Simulation summary

Calculations on monoclinic Ga2CdZn2La2 (C2/m, monoclinic) with BEEF-vdW (remark: doubtful: it includes the strain energy of another functional's geometry) yield an energy of mixing ΔE_mix (reference states: La2Zn3Ga2 and La2Cd3Ga2, both in space group C2/m) of -24.39 meV per atom.